Calculated properties

Q: What does r²SCAN+rVV10//rev-vdW-DF2 give for the reaction Al(CH3CH(CH2)CH3)2(dmap)* → Al(CH3CH(CH2)CH3)2* + dmap* on Al-terminated NiAl(100) (dmap: 1-dimethylamino-2-propoxide) (remark: this method puts whole depositions too far uphill)?
A: The reaction energy relative to isolated adsorbed species, without coadsorbate interactions is -0.11 eV.

Task: estimate the ωB97X-D3(BJ) result for the reactant complex of the gas-phase silylation MoO2(acac)2 + SiHCl3 → MoO2(SiCl3)(acac) + Hacac (singlet; Hacac: acetylacetone (enol), acac: acetylacetonate).
Answer: Mo–O distance (bond broken in the reaction) 2.00 Å, Mo-O Mayer bond order (bond broken by the reaction) 0.96, H–Si distance (bond broken in the reaction) 1.46 Å, H-Si Mayer bond order (bond broken by the reaction) 0.95, Mo–Si separation for the bond created by the reaction 4.34 Å and Mayer bond index of the Mo-Si bond that the reaction creates 0.00

Task: estimate the HSE06 result for Hg$_{Ge}$ in argutite (GeO$_2$) (energetically preferred configuration in each charge state) (remark: the supercell may bias an open shell's anisotropy; not checked against measurements).
Answer: ΔE$_f$ (q = 0) at a hydrostatic volume change ΔV/V$_0$ = -1.5% 264 meV, ΔE$_f$ (q = 0) at a hydrostatic volume change ΔV/V$_0$ = +1.5% -254 meV, change in defect formation energy at -2% biaxial strain in the (001) plane for charge state 0 369 meV, change in defect formation energy at +2% biaxial strain in the (001) plane for charge state 0 -282 meV, change in defect formation energy at -1% strain under uniaxial stress along [100], charge state 0 41 meV and change in defect formation energy at +1% strain under uniaxial stress along [100], charge state 0 -48 meV

Q: What does G0W0@ωB97X-D3(BJ)//ωB97X-D3(BJ) give for gaseous SnH2(SiH3) (name: dihydrido(silyl)tin) (remark: not checked against measurements)?
A: The electron binding energy of occupied level 7, numbered downward from the highest with degenerate levels taken together is 16.2 eV and the electron binding energy of occupied level 8, numbered downward from the highest with degenerate levels taken together is 18.3 eV.

Q: What does PBEsol on HSE06 geometries give for Zr$_{Mg}$ in MgO (charge +1, spin 1/2, about D4h symmetry)?
A: The total net spin on magnesium atoms is 0.07 electrons, the total net spin on oxygen atoms is 0.28 electrons and the total net spin on zirconium atoms is 0.64 electrons.

Task: estimate the r²SCAN-D4/SMD//B3LYP-D4 result for Si–N bond cleavage by HF together with H$_3$O⁺ in the silicon nitride cluster model Si(NH$_2$)(OH)$_2$-NHSiH$_3$ in aqueous solution (associative reaction path, 1 M etchant as a preformed complex, 3 added explicit waters) (remark: this method missed its lab check; the change with temperature is unreliable; probably overstates the barrier, as another protonated group would leave first; rough, as its top isn't a saddle; ωB97M-V's Si-N barriers are far below those from measured etch rates).
Answer: common logarithm of the transition-state theory (TST) rate per bond per second with 1 molar pre-associated etchant at 80 °C 9.8

Q: What does HSE06 ΔSCF give for a Si atom (bonded to 1 O at 1.68 Å, 2 Si at 2.39 to 2.48 Å and 1 Ge at 2.47 Å; 1.3 Å from the defect's centre; 0.3 Å into the Si0.5Ge0.5 from the Si0.5Ge0.5/SiO2 interface at the channel's upper face) at an O vacancy (charge 0; 0.1 Å into the amorphous SiO2 from the Si0.5Ge0.5/SiO2 interface at the channel's upper face) in a stack of HfO2/SiO2 on Si0.5Ge0.5(001) strained to Si (remark: atoms' shifts narrowly missed their lab check; one small model of the interface; the alloy is an ordered stand-in; the frozen core made Si's shifts 12% too large in test molecules)?
A: The defect-induced shift in the Si 2p binding energy of the same atom is -0.67 eV.

Q: What does B3LYP-D4/C-PCM give for the second intermediate in the aqueous cleavage of the Si-H bond of SiH(OH)2-H by OH⁻ (3 further explicit waters, etchant at 1 mol/L, associative path; at this point: with the bond broken and a new group on the center)?
A: The Si–H distance to the leaving group is 4.268 Å.

Q: What does r2SCAN give for cubic ZrN in Fm$\bar{3}$m (uniaxial tension along [111] superimposed on a constant hydrostatic pressure of 4 GPa, other stress components relaxed, stress and strain relative to the hydrostatic state)?
A: The ΔV/V$_0$ at 15% tensile strain is 7.4 %, the ΔV/V$_0$ at 17.5% tensile strain is 9.1 % and the ΔV/V$_0$ at 20% tensile strain is 10.8 %.

Q: What does r²SCAN on r²SCAN+rVV10 geometries give for intact adsorbed SiHMe(OEt)2 on α-cristobalite SiO$_2$ (101) with silanol number α$_{OH}$ = 4.9 nm⁻² (single silanols) (adsorbed at a surface density of 0.61 × 10¹⁴ per cm²)?
A: The vacuum-level shift upon adsorption (vs. the adsorbate-free surface) is -0.62 eV.

Task: estimate the LDA on PBEsol geometries result for a random distribution of interstitial fluorine in cubic Al$_3$Sc in Pm$\bar{3}$m (N$_{defects}$/N$_{sites}$ = 5.8/100) (remark: the interstitials may not be on their most stable site).
Answer: g(E$_F$), electronic density of states per atom at the Fermi level 0.35 states/(eV atom)

Task: estimate the harmonic transition-state theory on RPBE//rev-vdW-DF2 result for CCO* → CO* + C* on Al/Ru-terminated RuAl(110).
Answer: lg(k$_{fwd}$/s⁻¹) at 200 °C 9.3, lg(k$_{fwd}$/s⁻¹) at 300 °C 10.0, lg(k$_{fwd}$/s⁻¹) at 400 °C 10.4 and log10 of the site-normalized backward rate constant in s⁻¹ at unit coverages, 300 °C -0.5

Q: What does rev-vdW-DF2 give for solid Hf2(C7H17N2O)2(OiPr)6 (C7H17N2O has SMILES CN(C)CC([O-])CN(C)C) (ordered C2/c representation of a disordered molecular crystal, 4-formula-unit primitive cell, hypothetically packed as in the analogous Zr compound)?
A: The mean distance between bonded hafnium and oxygen atoms is 2.091 Å, the mean distance between bonded hafnium and nitrogen atoms is 2.500 Å, the mean bridged hafnium–hafnium distance is 3.257 Å, the shortest intermolecular N···H distance is 2.46 Å, the shortest intermolecular C···H distance is 2.70 Å and the min. intermol. H-H dist. is 2.21 Å.

Q: What does r2SCAN give for an O atom (bonded to 2 In and 1 Ga at 1.83 to 2.13 Å) in amorphous In-Ga-Zn oxide (In:Ga:Zn = 3:2:1) (defect-free, quenched sample 7) (remark: such values missed their lab check; a learned potential made the glass)?
A: The ¹⁷O quadrupolar coupling constant C_Q is 5.20 MHz and the η (EFG) is 0.24.

Q: What does PBEsol on r²SCAN geometries give for Ag migration by the vacancy mechanism in IrSi in Pnma (on Ir's site, paired with a vacancy of Ir, axes b < a < c, rich limits set by the pure elements or spontaneous vacancies, ignoring other compounds) (remark: the same calculation in r2SCAN missed its lab check; an upper bound; diffusion in real samples may be far faster)?
A: The activation energy for diffusion including vacancy formation in the iridium-rich limit is 4.89 eV and the activation energy for diffusion including vacancy formation in the silicon-rich limit is 3.44 eV.

Task: estimate the PBE0-D3(BJ)//ωB97X-D3(BJ) result for the gas-phase dissociative ionization e⁻ + PdCl2(cod) → PdCl(cod) + Cl⁺ + 2 e⁻ (cod: 1,5-cyclooctadiene) (remark: not checked against measurements).
Answer: thermochemical threshold at 0 K 15.90 eV